Calculated properties

thermal ALD of TiSi2 on Si-terminated C49-TiSi2(021) (axes a < c < b) from Ti(N(CH3)2)4, then SiHCl3, then H2, doses: 10 Pa for 2 s then 100 Pa for 10 s then 100 Pa for 10 s, with 5 s purges
functional: a mean-field microkinetic model on rev-vdW-DF2 (worse than guessing on published processes)
remark: this model missed its lab check; the model has no sink for the precursor's carbon, so any that stays limits growth; no growth of TiSi2, with solid Si3N4 favoured; that may be false, as this functional puts deposition too far uphill
net Si growth per cycle (100 °C): 0.00 atoms/nm²
net Ti growth per cycle (100 °C): 0.00 atoms/nm²

thermal ALD of WSi<sub>2</sub> on Si-terminated tetragonal WSi<sub>2</sub>(112) using WCl<sub>6</sub> and then Si<sub>2</sub>H<sub>6</sub>, doses: 10 Pa for 2 s then 100 Pa for 10 s, with 5 s purges
functional: a mean-field microkinetic model on RPBE//rev-vdW-DF2 (worse than guessing on published processes)
remark: this model missed its lab check; some by-products' volatility is assumed; saturation is unsure, as dense layers rebuild the surface; etching; that may be false, as this functional puts deposition too far uphill; etching may be this functional's error
net Si growth per cycle (400 °C): -4.2 atoms/nm²
net W growth per cycle (400 °C): -2.1 atoms/nm²